{"formula": "the reaction CH3C* → CH3* + C* on Ru(10-11)", "xc": "harmonic transition-state theory on optB88-vdW//rev-vdW-DF2", "remark": "the same calculation in rev-vdW-DF2 missed its lab check on barriers", "log10 of the forward rate coefficient in s⁻¹ at 200 °C": -0.7, "log10 of the forward rate coefficient in s⁻¹ at 300 °C": 1.7, "log10 of the forward rate coefficient in s⁻¹ at 400 °C": 3.4, "common logarithm of the rate constant of the back reaction in s⁻¹ per site, at 300 °C and unit coverages": 1.5}